compound; case; theory; remark; result
amorphous InGaZnO4 generated with a cooling rate of 3 K/ps; "In atom (bonded to 5 O; to 6 O without the defect; 2.47 Å from the defect) at an O vacancy holding two H (charge +2; as one H on metal and a hydroxyl; the missing O was bonded to 2 In, 1 Ga and 1 Zn; nearest metals Ga at 1.9 Å, Zn at 2.1 Å, In at 2.3 Å, In at 2.5 Å and Zn at 3.3 Å)"; r2SCAN; "not checked against measurements; a learned potential made the glass; without the cell's charged background, about 0.2 eV higher per unit of positive charge; with the core hole its sign may differ"; "initial-state In 1s binding-energy shift (relative to its element's mean in the defect-free film) 0.54 eV; initial-state In 1s binding-energy shift (relative to the same atom without the defect) 0.38 eV"
MoCl5/α-quartz SiO2(0001), geminal silanol density 9.7 nm⁻²; coverage 0.70 per nm², intact; ωB97M-V//r2SCAN+rVV10; the same calculation in r2SCAN+rVV10 missed its lab check; adsorption energy (negative if bound) -0.88 eV